Simulation summary

We ran r2SCAN on a Zn atom (bonded to 4 O; 3.91 Å from the defect) at an O vacancy (charge 0; the missing O was bonded to 1 Ga and 3 Zn; nearest metals Zn at 1.5 Å, Zn at 1.6 Å, Zn at 1.6 Å, Ga at 2.6 Å and Zn at 3.2 Å) in amorphous Ga-Zn mixed oxide with a molar Ga-to-Zn ratio of 1:5 (remark: such values missed their lab check; a learned potential made the glass) and found that its ⁶⁷Zn NQCC (C_Q) is -19.5 MHz and its asymmetry parameter of the nuclear quadrupole interaction is 0.23.

When a Zn atom (bonded to 4 O; 2.96 Å from the defect) at interstitial H (charge -1; as a hydroxyl; nearest metals Ga at 2.3 Å, Zn at 2.3 Å, Zn at 2.6 Å, Zn at 2.7 Å and Zn at 2.8 Å) in non-crystalline In–Ga–Zn oxide with [In]:[Ga]:[Zn] = 1:3:6 is calculated with HSE06 on r2SCAN geometries (remark: such values missed their lab check; a learned potential made the glass; metals trap two of the electrons, and in HSE06 such forms are almost never as stable as charge +1; the sign means little, as η is near 1), the ⁶⁷Zn NQCC (C_Q) is -15.3 MHz.

We ran r2SCAN on a Zn atom (bonded to 4 O; 2.12 Å from the defect) at an O vacancy (charge +2; the missing O was bonded to 4 Zn; nearest metals Zn at 1.9 Å, Zn at 1.9 Å, Zn at 2.1 Å, Zn at 2.3 Å and Zn at 3.4 Å) in amorphous In-Zn mixed oxide with a molar In-to-Zn ratio of 1:5 (remark: such values missed their lab check; a learned potential made the glass; includes a lasting rearrangement of the glass) and found that its ⁶⁷Zn NQCC (C_Q) is -16.9 MHz and its asymmetry parameter of the nuclear quadrupole interaction is 0.28.

When a Zn atom (bonded to 4 O at 1.91 to 2.06 Å) in amorphous Ga-Zn mixed oxide with a molar Ga-to-Zn ratio of 1:1 (melt-quench model no. 5, without defects) is calculated with HSE06 on r2SCAN geometries (remark: such values missed their lab check; a learned potential made the glass; the sign means little, as η is near 1), the ⁶⁷Zn NQCC (C_Q) is -15.1 MHz.

When a Zn atom (bonded to 4 O; 3.57 Å from the defect) at an O vacancy holding one H (charge -1; as H on metal; the missing O was bonded to 3 Ga; nearest metals Ga at 1.5 Å, Ga at 1.7 Å, Ga at 2.1 Å, Zn at 3.6 Å and Ga at 3.6 Å) in amorphous Ga-Zn mixed oxide with a molar Ga-to-Zn ratio of 2:1 is calculated with LAK on r2SCAN geometries (remark: such values missed their lab check; a learned potential made the glass; metals trap two of the electrons), the ⁶⁷Zn NQCC (C_Q) is 17.5 MHz.